Ba₅Nb₄O₁₅ in P3̄m1, #164, Ba 3d level, reference: barium, in space group 229
functional: DFT-r2SCAN
binding energy below the valence band edge: 777.64 eV
chemical shift of the core level: -2.86 eV
initial-state component of the XPS chemical shift: -4.71 eV
BE shift due to core-hole screening: 1.85 eV

PdRhO2 in R-3m
functional: DFT-r2SCAN
averaged Pd self-IFC: 187 N/m
averaged Rh self-IFC: 534 N/m
averaged O self-IFC: 302 N/m

GeV₃O₉ in Cc, #9
functional: r2SCAN+U and HSE06
static dielectric constant κ: 11

Gd₂MoO₆ in I4̄2m, #121
functional: r2SCAN and HSE06
high-frequency dielectric constant: 3.74
lattice contribution to the permittivity ε_latt: 8.82
n: 1.93
birefringence: 0.017
sub-bandgap reflectance: 0.101
electronic polarizability αe: 15.1 Å³ per formula unit

Ag₂CdGeS₄ in I4̄2m, #121
functional: DFT-r2SCAN
calculated minimum direct band gap: 0.96 eV
lab value: Ag2CdGeS4 (orthorhombic, Pna2_1, Pna21): band gap = 2.32 eV

Cu2ZnSnTe2Se2 in C2, electrons
functional: r2SCAN + spin-orbit coupling
remark: The undoped crystal's own electrons and holes change the coefficient by 10 μV/K or more up to 10¹⁹ per cm³ at 300 K, up to 10¹⁹ at 600 K and up to 10²⁰ at 900 K, and the second set's often at heavier doping and lower temperature too. Those values hang on the gap, and on giving electrons and holes the same relaxation time. r2SCAN usually makes a gap too narrow. HSE06 gives these bands a gap of 0.50 eV
thermopower at room temperature for a doping level of 1e+18 cm⁻³: -118 μV/K
thermopower at room temperature for a doping level of 1e+19 cm⁻³: -162 μV/K
thermopower at room temperature for a doping level of 1e+20 cm⁻³: -63 μV/K
thermopower at room temperature for a doping level of 1e+21 cm⁻³: -20 μV/K

BaScSe₂F in P4/mmm, #123, at 300 K
functional: DFT-r2SCAN
a-axis lattice thermal conductivity: 3.7 W m⁻¹ K⁻¹
κL,b: 3.7 W m⁻¹ K⁻¹
lattice thermal conductivity κl in the c direction: 7.0 W m⁻¹ K⁻¹

SbPS in P1, #1
functional: r2SCAN+rVV10 and r2SCAN
remark: signs depend on the cell's orientation
piezo coefficient d31: -10.0 pC/N
piezo coefficient d32: -2.7 pC/N
piezo coefficient d33: 14.6 pC/N
piezo coefficient d34: 15.9 pC/N
piezo coefficient d35: -4.2 pC/N
piezo coefficient d36: -7.9 pC/N